First-principles data

- the reaction PH* → H* + P* on Mo/N-terminated β-Mo2N(001): optB88-vdW//rev-vdW-DF2 (remark: the same calculation in rev-vdW-DF2 missed its lab check; the program warned about an electronic state; the saddle is mainly another motion than the bond's breaking) E_a from the adsorbed reactant 0.30 eV
- 2×1-reconstructed Si(100) slab with both atoms of every dimer singly Cl-terminated, surface Cl atom (bonded to Al of the adsorbate; 2.8 Å above the adsorbate-free surface's top heavy atom) beside reacted AlEt3 (split into C4H10AlCl (with Cl from the slab, with no bond to the surface) and C2H5 (on Si)), at a coverage of 0.85/nm²: r²SCAN on r²SCAN+rVV10 geometries (remark: other products may be lower) net Bader charge of the chlorine atom in the ground state -0.83 e, net Bader charge of the core-ionized chlorine atom, core-hole charge included 0.00 e
- gas-phase dissociative ionization e⁻ + GaMe(NH2) → GaMe + NH2⁺ + 2 e⁻: B2GP-PLYP-D3(BJ)//ωB97X-D3(BJ) (remark: not checked against measurements) minimum energy thermochemically required for the reaction at 0 K 13.21 eV
- amorphous Si3N4 with 4.3 NH2 and 4.3 NH per nm², carrying the product of Mo(CO)6 → Mo(CO)5* + CO, reaction Mo(CO)5* + H2 → Mo(CO)5(H2) (which leaves the surface), supercell area of 1.16 nm²: r²SCAN+rVV10 (remark: not checked against measurements; its edge-sharing tetrahedra may be unusually reactive; one patch of a glass that a learned potential made; the slab has a lower form) reaction barrier from the adsorbed state 0.98 eV, ΔE‡ relative to the separated reactants 0.89 eV, energy of the adsorbed products relative to the separated reactants 0.51 eV, net reaction energy with reactants and products at infinite separation 1.17 eV, by-product desorption energy 0.66 eV
- bare RuAl(110), C atom (in C4F3; bonded to 2 C, and to Ru of the surface) of reacted hexafluorobutadiene (split into 3 × F (on Al and Ru) and C4F3 (on Al and Ru)), coverage 1.00 per nm²: r²SCAN ΔSCF on r²SCAN+rVV10 geometries (remark: its lab check passed, but had no case like this; other products may be lower) C 1s XPS peak position on a Fermi-referenced binding-energy scale calibrated with one measured line 284.29 eV
- an isolated pair of neutral K and In atoms, lowest electronic state found, spin-unrestricted: scalar-relativistic r²SCAN net number of unpaired spins at a separation of 1.2 Å 2, net number of unpaired spins at a separation of 1.3 Å 2, net number of unpaired spins at a separation of 1.4 Å 2, net number of unpaired spins at a separation of 1.5 Å 2, net number of unpaired spins at a separation of 1.6 Å 2, net number of unpaired spins at a separation of 1.8 Å 2
- molybdenum [Im3̄m], step edge parallel to [011̄] (vicinal tilt toward (111)) between (211) terraces, unreconstructed monatomic step, vicinal (855) surface, terrace width 11.7 Å, averaged over Mo atoms with coordination number 8 (cutoff 3.25 Å): PBEsol outward relaxation perpendicular to the vicinal surface relative to the bulk-terminated position -0.18 Å, mean bond-length relaxation (d − d_bulk)/d_bulk -3.1 %, occupied d-band center relative to the Fermi level -2.22 eV
- the gas-phase protolysis ScCp3 + HCOOH → Sc(HCOO)Cp2 + CpH: ωB97M-V//ωB97X-D3(BJ) (remark: this method missed its lab check on activation energies) activation enthalpy ΔH‡ at 298 K for the singlet pathway from isolated reactants -50.1 kJ mol⁻¹
- OH-terminated α-cristobalite SiO₂(101) bearing 4.9 single Si–OH groups per square nanometer, Si atom (bonded to 2 Cl, and to O of the surface) of intact adsorbed SiCl2, at a coverage of 0.61/nm²: r²SCAN+rVV10 (remark: at best metastable, as a reacted form is lower) d_min(Si–Cl) 2.15 Å, longest Si-Cl bond distance 2.17 Å, r(Si_ads–O_surf) 1.99 Å, height relative to the topmost heavy atom of the surface before adsorption 1.9 Å
- gaseous SiH(CH3)3: PBE0-D3(BJ) electric dipole moment 0.59 D, orbital energy of the HOMO, ε_HOMO -8.54 eV, calculated HOMO–LUMO separation 8.36 eV, zero-point correction 311.5 kJ mol⁻¹, standard molar entropy at 298 K 331 J/(mol K)
- interstitial H near the Si₃N₄/GaN interfaces on both polar faces, 5.4 Å into the GaN from interface 2, the N face, (000-1), of GaN against Si3N4, bonded to 1 Ga + 1 N at charge +1, bonded to 3 Ga at charge -1, Fermi level at the VBM of GaN, against H2 molecules: r²SCAN (remark: one site in one model; not checked against measurements) formation energy of the +1 charge state -0.08 eV, formation energy of the -1 charge state 4.24 eV
- vapor-phase elimination of atomic I from CBr₃I to give CBr₃: ωB97M-V//ωB97X-D3(BJ) (remark: not checked against measurements) BDE at 0 K 1.60 eV
- HfNI* → HfN* + I* on the Hf/N-terminated HfN(100) surface: r²SCAN+rVV10//rev-vdW-DF2 (remark: the same calculation in rev-vdW-DF2 missed its lab check; the program warned about an electronic state; the saddle has no imaginary mode on a rigid slab; the saddle is mainly another motion than the bond's breaking) E_a from the adsorbed reactant 0.54 eV
- low-density amorphous InGaZnO₄ (5.53 g/cm³), Ga atom (bonded to 4 O; 3.51 Å from the defect) at interstitial H (charge -1; as H on metal; nearest metals Zn at 1.6 Å, Ga at 2.0 Å, Zn at 3.0 Å, Zn at 3.1 Å and In at 3.2 Å): r²SCAN (remark: such values missed their lab check; a learned potential made the glass; usually not the lowest form at this charge) ⁷¹Ga NMR quadrupolar coupling parameter C_Q -15.7 MHz, asymmetry η_Q of the quadrupole coupling tensor 0.73
- In substituting for Al at the 180° domain wall on (112̄0) in wurtzite AlN, armchair-type inversion boundary, defect charge 0, wall area per defect 107 Å²: PBEsol on r²SCAN+rVV10 geometries (remark: not checked against measurements) E_b to the domain wall (positive if attractive) 0.012 eV, unsigned energy difference of the defect between the two domains 0.000 eV
- clean Si0.75Ge0.25(001)-2×1, band of the Si-H stretch of SiH bonded to Ge and two Si (one mode per cell) at the reacting site after the step Si2H6(g) → Si2H5* + H* (at the two atoms of one dimer (bare Si and bare Si)), 2.4 nm² cell: rev-vdW-DF2 (remark: the product may have lower forms) harmonic vibrational wavenumber ν̃ 2069 1/cm
- wurtzite CoO(0001) with 5.7 bridging OH per nm² (a model of cobalt's native oxide), reaction MoCl5 → MoCl4* + Cl* at a full inhibitor layer of acetic acid (bound by AcOH + OH* → C2H3O2* + H2O; 5.7 per nm²), 1.40 nm² cell, gas at 10 Pa: transition-state theory on rev-vdW-DF2//r²SCAN+rVV10 (remark: not checked against measurements; a higher saddle may lie on the way; a surface atom is drawn up, over an unknown barrier; from a constrained structure, not a true saddle; its electronic state is in doubt; the adsorbed precursor is ionized, so this holds only at about one per cell; the constraint may raise the top; this method nearly closes the oxide's gap; with estimated vibrations) lg(r_net / s⁻¹) per site, competing pathways excluded, T = 250 °C -20.7, lg(r_net / s⁻¹) per site, competing pathways excluded, T = 400 °C -16.2, lg(r_net / s⁻¹) per site, competing pathways excluded, T = 550 °C -13.4
- gas-phase reaction GeCl2(OiPr)2 → GeCl2(OiPr) + OiPr: ωB97M-V//PBE0-D3(BJ) (remark: not checked against measurements) bond dissociation enthalpy, ΔH_298 365.3 kJ mol⁻¹, reaction Gibbs free energy at 298 K and 1 bar 305 kJ mol⁻¹, reaction Gibbs free energy at 500 K and 1 bar 261 kJ mol⁻¹, reaction Gibbs free energy at 700 K and 1 bar 218 kJ mol⁻¹
- gas-phase reaction SiCl2(NMe3) → SiCl2 + NMe3: PBE0-D3(BJ) (remark: not checked against measurements) bond dissociation enthalpy, ΔH_298 118.8 kJ mol⁻¹, reaction entropy at 298 K and 1 bar 168 J/(mol K)
- cubic zinc-blende ZnO with 66.7% of the cations substituted by Mg, zero pressure, one Mg₃₂Zn₁₆O₄₈ SQS: r²SCAN+rVV10 effective coordination of Zn atoms 4.0, d_mean(Zn), bond length 1.977 Å, effective coordination of Mg atoms 4.0, d_mean(Mg), bond length 1.965 Å, effective coordination of O atoms 4.0, d_mean(O), bond length 1.969 Å
- cubic zirconium trialuminide, structure optimized with r2SCAN: PBEsol ⟨v_F⟩ 8.70 ×10⁵ m/s
- a-C:H network whose H atomic fraction is 36% (represented by C₉₆H₅₄), one HF molecule: r²SCAN+rVV10 (remark: not checked against measurements; the glass is a bond-switching model) E(host + gas) − E(host) − E(free gas) at the most stable site (median of 5 cells) -0.60 eV, dissolution energy at the most favorable site including zero-point energy (referenced to the free gas, negative for binding, median across 5 cells) -0.54 eV
- elementary step Ti(CH₃)Cl₂* → TiCl₂* + CH₃* on Al-terminated γ-phase TiAl(110): optB88-vdW//rev-vdW-DF2 (remark: this method puts whole depositions too far uphill) reaction energy relative to isolated adsorbed species, without coadsorbate interactions 0.26 eV
- a (100) superlattice of rutile TiO2 and ZrO2, 5 and 1 cation planes in turn, stress-free, space group P2: DD-PBE0 on r²SCAN+rVV10 geometries (remark: not checked against measurements; the rutile cell can't hold a distortion that may lower it) calculated band-gap energy 3.23 eV